{"compound": "diffusion of the Si vacancy along the coincidence interface of Si-terminated CoSi2(111) with Ti(0001)", "system": "matched at 7:12 surface cells, rotated by 10.9°, Ti strained by -2.2% and -2.2%", "method": "r²SCAN", "remark": "this method missed its lab check; an idealized interface; metastable, as the host can rebuild around the defect; the host has moments that may be an artifact; not relaxed in its magnetic state; the interface was relaxed in a higher electronic state", "energy change on moving the defect from bulk CoSi2 to the boundary (negative if energetically favourable) [eV]": -0.80}